DFT results

## 2H-aluminium nitride, calcium dopant on an aluminum site next to a gallium dopant on an aluminum site (Ca_Al–Ga_Al), charge +1, spin 1, about C1 symmetry, nucleus: N with 2 Al at 1.90 to 1.93 Å, 1 Ga at 1.95 Å and 1 Ca at 2.22 Å, with the most spin
r2SCAN on HSE06 geometries results
remark: in a test radical the isotropic part was over 25% off the all-electron value
isotropic ¹⁴N hyperfine coupling a: 21.8 MHz
axial ¹⁴N hyperfine coupling b (A∥ = a + 2b): 16.9 MHz

## hexagonal boron nitride, silicon dopant on a boron site next to the boron vacancy (Si_B–V_B), at the measured lattice, charge -3, spin 1/2, about C1 symmetry, nucleus: N with 2 B at 1.44 to 1.57 Å and 1 Si at 1.69 Å, part of the defect, 1.69 Å from the atom with the most spin
DFT-HSE06 results
isotropic ¹⁴N hyperfine coupling a: 24.8 MHz
axial ¹⁴N hyperfine coupling b (A∥ = a + 2b): 4.30 MHz
quadrupole coupling eQVzz/h of ¹⁴N: -3.32 MHz
field-gradient asymmetry η: 0.43
net spin on the atom (in its Voronoi cell): 0.075 electrons
net s spin on the atom (in its PAW sphere): 0.009 electrons

## wurtzite gallium(III) nitride, indium dopant on a gallium site next to interstitial fluorine (In_Ga–F_i), charge 0, spin 1/2, about C1 symmetry, nucleus: N with 3 Ga at 1.90 to 1.99 Å and 1 F at 2.19 Å, with the most spin
r2SCAN on HSE06 geometries results
remark: this charge is never the stable one; in a test radical the isotropic part was over 25% off the all-electron value
isotropic ¹⁴N hyperfine coupling a: 60.0 MHz
axial ¹⁴N hyperfine coupling b (A∥ = a + 2b): 39.8 MHz